{"formula": "orthorhombic rubidium copper tin telluride Rb2Cu2SnTe4", "sg": "Ibam, no. 72", "case": "V_Cu^0", "xc": "r2SCAN+rVV10", "change in net spin moment caused by a single vacancy [μB]": 0.00}
{"formula": "chalcopyrite silver gallium diselenide", "case": "V_Ga^0", "xc": "r2SCAN meta-GGA", "change in net spin moment caused by a single vacancy [μB]": 0.00}
{"formula": "orthorhombic calcium zinc tin sulfide CaZnSnS4", "sg": "Fdd2, no. 43", "case": "V_Zn^0", "xc": "r2SCAN meta-GGA", "change in net spin moment caused by a single vacancy [μB]": 0.00}
{"formula": "orthorhombic calcium hafnium oxide Ca2HfO4", "sg": "Pbam, no. 55", "case": "V_Ca^0", "xc": "r2SCAN meta-GGA", "remark": "unsure", "change in net spin moment caused by a single vacancy [μB]": 0.00}